Computed values

| Crystal | Symmetry | Theory | Result |
|---|---|---|---|
| RbNa2Tl3I6 | C2/m | r2SCAN+rVV10 | Na quadrupolar coupling constant C$_{Q}$ (absolute value) 0.719 MHz; highest nuclear quadrupole resonance frequency of sodium 0.364 MHz |
| BeAlSiO4(OH) | P21/c | r2SCAN | Al quadrupolar coupling constant C$_{Q}$ (absolute value) 4.38 MHz; highest nuclear quadrupole resonance frequency of aluminum 1.23 MHz; electric field gradient V$_{zz}$ at H 4.18 ×10²¹ V/m²; EFG asymmetry parameter η at the H site 0.07; H quadrupolar coupling constant C$_{Q}$ (absolute value) 0.289 MHz; highest nuclear quadrupole resonance frequency of hydrogen 0.221 MHz |